| Compound | Theory | Bulk modulus [GPa] | observed |
|---|---|---|---|
| diaoyudaoite (sodium beta-alumina) | revPBE | 145 | bulk modulus 150 GPa (beta alumina, ceramic, nominal composition) |